gas-phase oxidative addition of GeH₄ to Rh(CH₂CHCH₂)(CO)₂ to form RhH(CH₂CHCH₂)(GeH₃)(CO)₂
functional: ωB97M-V//ωB97X-D3(BJ)
Eckart κ(T) for the highest transition state at T = 100 °C: 1
Eckart κ(T) for the highest transition state at T = 200 °C: 1
Eckart κ(T) for the highest transition state at T = 300 °C: 1
Eckart κ(T) for the highest transition state at T = 400 °C: 1

beta-gallium oxide [C2/m, No. 12], oxygen divacancy (V_{O}–V_{O}), charge +1, spin 1/2, on the O site with 3 Ga at a mean 1.91 Å and the O site with 3 Ga at a mean 1.87 Å, about C1 symmetry, nucleus: Ga with 4 O at 1.83 to 1.91 Å, 5.79 Å from the atom with the most spin
functional: DD-PBE0 on HSE06 geometries
remark: this charge is never the stable one; the isotropic part lacks core polarization
Fermi contact term for ⁶⁹Ga: 36.1 MHz
dipolar hyperfine coupling T(⁶⁹Ga) (A∥ = A_iso + 2T): 1.48 MHz

substitutional chlorine impurity (Cl_O) in an amorphous oxide of Ga and Zn in the atomic ratio 5:1, O site originally coordinated by three Ga at 1.86, 1.86 and 1.95 Å, Fermi level at the CBM, relative to ½Cl₂ and ½O₂
functional: HISS
remark: a learned potential made the glass; not checked against measurements; one site in one model; the ion has left its site, so it's more like an interstitial near a neutral vacancy
formation energy in charge state -1: 2.05 eV

transition structure for formation of PtClF₅ and SiCl₃F via gas-phase ligand exchange of PtF₆ with SiCl₄, triplet pathway, step 2 of 2
functional: ωB97X-D3(BJ)
absolute frequency of the imaginary mode: 108 1/cm
total Hirshfeld charge of the reactant 1 fragment: -0.24 e
net spin population on the first reactant fragment: 1.06

initially bare cubic TaN(100), then modified (added F: 1.3 per nm²), recoil ejection of F from the surface, fluorine at the very top of the slab, attached through 1 F–Ta bond, recoiling perpendicularly outward, 0 K, 0.77 nm² cell
functional: r²SCAN
F–Ta internuclear separation for the bond holding it to the surface before the recoil is applied: 1.94 angstrom
q_Bader of the kicked F (before the kick): -0.70 e
mean Bader charge ⟨q_Ta⟩ of its bonding partners before the recoil: 2.26 e

sp²-bonded a-BN, reaction B-N + HBr → B-Br + H-N of one molecule with one B-N bond, single reaction site picked for a low TS: breaking bond 1.44 Å, first shell of attacked B 3 N, first shell of leaving N 3 B, angles to the bond at leaving atom 106° and 112°
functional: r²SCAN on r²SCAN+rVV10 geometries
remark: the same calculation in r2SCAN+rVV10 missed its lab check on reaction energies; the glass is a bond-switching model; the molecule falls apart with no barrier; the attacked bond doesn't fully break
E(product) − E(empty glass) − E(free molecule): -0.82 eV

germanium-I, In–Sb complex (In_{Ge}–Sb_{Ge}), minimum-energy configuration at every charge state
functional: HSE
relaxation volume in charge state 0: 22.1 Å³
strain derivative of the formation energy in charge state 0 under tensile biaxial strain in the (001) plane: -130 meV/%
rate of change of the formation energy with uniaxial-stress tensile strain along [110], q = 0, lowest value over orientations: -67 meV/%
highest slope of formation energy vs. tensile strain among defect orientations, uniaxial stress along [110], charge 0: -60 meV/%

interstitial H in amorphous In-Si oxide (In:Si = 14:1), 152-atom sample no. 2
functional: DD-PBE0
remark: a learned potential made the glass; the activation energy is too high, to judge by measurements on In-Ga-Zn oxides
E_m (long-range, from the deepest site), q = +1: 1.28 eV

diamond cubic Si [Fd-3m], Au on Si's site next to Sb on Si's site, in its lowest form at each charge
functional: HSE
remark: the spin is unsure
formation energy change ΔE_form of the defect in charge state 0 for a -1.5% hydrostatic change in cell volume: 131 meV
formation energy change ΔE_form of the defect in charge state 0 for a +1.5% hydrostatic change in cell volume: -128 meV
ΔE_f at -2% biaxial strain in the (001) plane, lowest-energy defect orientation, q = 0: 40 meV
ΔE_f at +2% biaxial strain in the (001) plane, lowest-energy defect orientation, q = 0: -479 meV
strain-induced shift in formation energy for the lowest-energy defect orientation, uniaxial stress along [110], -1% strain, q = 0: -59 meV
strain-induced shift in formation energy for the lowest-energy defect orientation, uniaxial stress along [110], +1% strain, q = 0: -127 meV

hexagonal La2O3 [P-3m1], Al on La's site next to a vacancy of O, charge -1, spin 1/2, on the O site with 4 La at a mean 2.39 Å, about Cs symmetry, nucleus: O with 4 La at 2.33 to 2.43 Å, 2.43 Å from the atom with the most spin, mean of 2 alike
functional: HSE
oxygen-17 hyperfine interaction tensor eigenvalue closest to zero: 1.38 MHz
¹⁷O principal hyperfine coupling constant (middle by magnitude): 1.69 MHz
principal component of A(¹⁷O) with the largest absolute value: -10.2 MHz
core-polarization contribution to the ¹⁷O isotropic hyperfine coupling constant: 2.69 MHz

a-Ta₂O₅ slab with a surface OH concentration of 4.7 per nm², reaction O-H* + Hf(NEtMe)4 → O-Hf(NEtMe)3* + HNEtMe (first ligand exchange), calculated in a cell of 1.27 square nanometers
functional: r²SCAN+rVV10
remark: this method missed its lab check on barriers; no saddle was found; one patch of a glass that a learned potential made
activation barrier from the start of the path: 0.00 eV
overall activation energy (maximum energy increase from any state to any later state, including desorption): 0.90 eV

monoclinic HfO2 [P21/c], Ca on Hf's site next to Ta on Hf's site, charge -2, spin 1/2, about C1 symmetry, nucleus: O with 1 Ta at 2.04 Å and 2 Hf at 2.06 to 2.12 Å, 2.04 Å from the atom with the most spin
functional: DD-PBE0 on HSE06 geometries
remark: the sign means little, as η is near 1
e²qQ/h for ¹⁷O: -1.68 MHz

rhombohedral lanthanum aluminate, Br-for-O substitution, at the chemical-potential limit giving the lowest formation energy, Δμ(Br) = -2.8 eV, Δμ(O) = -5.45 eV (elemental references)
functional: r²SCAN with HSE06 band edges
remark: not converged with the cell's size; not checked against measurements
formation energy (charge +1, Fermi level at VBM): 1.54 eV
formation energy (E_F = E_g/2): 4.20 eV

bare MgO(100), ordered monolayer of the amine C10H6F17N (R-NH2 → RNH2*, R = 1H,1H,2H,2H-perfluorodecyl), 2.84 molecules per nm², 1 per cell
functional: rev-vdW-DF2
remark: this kind of calculation missed its lab check
film thickness from the topmost atom of the uncoated substrate to the topmost atom of the monolayer, ignoring hydrogen: 12.1 angstrom

the aqueous cleavage of the Ge-O bond of GeH(GeH3)2-OH (a cluster model of germanium) by water, 3 further explicit waters, in pure water, associative path
functional: ωB97M-V/SMD//B3LYP-D4
remark: this method missed its lab check
electronic energy of the pre-reaction complex with respect to the separated reactants: -37.6 kJ/mol
electronic energy of the first transition state (Ge–O bond formation with 2 hydrogen transfers) with respect to the isolated reactants: 59.6 kJ/mol
electronic energy of the intermediate adduct with respect to the isolated reactants: 59.2 kJ/mol
electronic energy change from the separated reactants to the second transition state, in which the Ge–O bond is cleaved and 2 H transfers take place: 60.0 kJ/mol
E_elec(PC) rel. to isolated reactants: -37.3 kJ/mol

clean (110) surface of GaAs, surface As atom (bonded to 3 Ga, and to Ga of the adsorbate; 0.2 Å below the adsorbate-free surface's top heavy atom) beside intact adsorbed GaEt3, adsorbed at an areal density of 0.74/nm²
functional: PBEsol ΔSCF on r²SCAN+rVV10 geometries
remark: its lab check passed, but had no case like this; at best metastable, as a reacted form is lower
XPS chemical shift of As 3d5/2 from the substrate component: 0.02 eV

4H-SiC [P63mc], Sc on Si's site next to interstitial O, 4H polytype, charge 0, spin 1/2, on the quasi-cubic site of Si, about Cs symmetry, nucleus: Si with 1 O at 1.66 Å and 3 C at 1.84 to 1.86 Å, 2.66 Å from the atom with the most spin
functional: r²SCAN on HSE06 geometries
remark: the isotropic part lacks core polarization
Si-29 contact hyperfine constant: -37.7 MHz
axial component b of the ²⁹Si hyperfine tensor (A∥ = a + 2b): -4.46 MHz

the gas-phase silylation Ir(acac)(cod) + SiH2Cl2 → Ir(SiHCl2)(cod) + Hacac, Hacac: acetylacetone (enol), acac: acetylacetonate, cod: 1,5-cyclooctadiene
functional: PBE0-D3(BJ)//ωB97X-D3(BJ)
remark: not checked against measurements
relative enthalpy ΔH of the singlet TS in step 2 of 2 at 298 K (separated reactants as zero): 22.5 kJ/mol

Y-substituted polar orthorhombic ZrO₂ with Y on 12.5% of cation sites and 3.12% of the O sites vacant to compensate it, (001) film, -2% biaxial strain, Zr₂₈Y₄O₆₂ SQS cell, single domain, axis 1 = long axis, axis 3 ∥ P (fluorite reference)
functional: r²SCAN+rVV10
remark: a more distorted form of the stress-free polar phase is lower; linear only in small strains; functionals disagree widely
frozen-ion piezoelectric stress coefficient e33: 0.56 C m⁻²
e33, ionic part: 0.17 C m⁻²

amorphous Ga-Zn oxide (Ga:Zn = 1:1), O atom (of a hydroxyl; neighbours Ga at 1.88 Å (which has 5 O), Zn at 2.12 Å (4 O); H at 0.970 Å; 0.97 Å from the defect) at interstitial H (charge +1; as a hydroxyl; nearest metals Ga at 2.4 Å, Zn at 2.7 Å, Ga at 2.8 Å, Zn at 2.8 Å and Ga at 3.4 Å), 1 eV broadening, energy scale calibrated to ZnO's measured peak
functional: LAK with a full core hole on r²SCAN geometries
remark: not checked against measurements; a learned potential made the glass
σ_peak (O K-edge absorption, 1st of 2 peaks): 1.55 Mb
O K-edge absorption cross section at the 2nd of 2 peaks: 0.73 Mb

zinc-blende ZnS(110) with 1 ML of H₂S (one per surface Zn), one-third dissociated into SH and H, band of the rock of SH2 bonded to Zn (mixed with the wag of SH2 bonded to Zn; the higher in wavenumber of 2 such; one mode per cell) at the reacting site after the step S-H* + HfCl4 → S-HfCl3* + HCl, cell covering 1.2 square nanometres
functional: rev-vdW-DF2
remark: the product may have lower forms
harm. freq.: 635 1/cm

homogeneous gas-phase protolytic reaction between Mo(NH₂)F₅ and NH₃ producing Mo(NH₂)₂F₄ and HF
functional: r²SCAN-D4//ωB97X-D3(BJ)
remark: the same calculation in ωB97M-V missed its lab check on transition metals' reaction enthalpies
ΔH_rxn at 298 K: 36.1 kJ/mol

unmodified silver (111), ordered monolayer of the phosphonic acid C12H27O3P (R-PO(OH)2 → RPO3* + H2, R = dodecyl), molecules packed at 3.97 per nm², 2 to a cell
functional: BEEF-vdW on rev-vdW-DF2 geometries
remark: not checked against measurements
ΔE_rxn per molecule (vs uncoated surface + gas, negative if favourable): -0.11 eV
Φ_bare: 4.67 eV

H/Ge(001)-(2×1), reaction C (second layer) + Ge (top layer) → C (top layer) + Ge (second layer) (direct exchange between the top two layers; the two bonded atoms swap places directly, with no adatom or vacancy to help), cell cross-section 2.56 nm² parallel to the surface
functional: rev-vdW-DF2//r²SCAN+rVV10
remark: not checked against measurements; a structure isn't fully relaxed; the path was followed in a higher electronic state
energy barrier from a local minimum to a saddle point, largest along the path: 2.63 eV
reverse activation energy, taken as the largest rise from a minimum to a saddle point: 3.46 eV